Computed values

low quartz (SiO2), Ge-Na pair (Ge_Si–Na_i), total magnetic moment 0 μB for q = +1 and 1 μB for q = 0, metastable configuration at q = +1
functional: HISS
remark: one charge is never the lowest (negative U); from an extrapolated curve; such values missed their lab check
relaxation energy (charge 0, from the geometry of charge +1): 3.59 eV